Calculated properties

Calculations on N diffusion along the coincidence interface of Ir(111) with two sheets of graphene (graphene strained by -0.5% and -0.5% to fit a 13:16 surface-cell match at 13.9° rotation) with r2SCAN+rVV10 (remark: the same calculation in r2SCAN missed its lab check; an idealized interface) yield an activation energy for migration of interstitial N along [-101] of 0.96 eV and an activation energy for migration of interstitial N along [1-21] of 0.96 eV.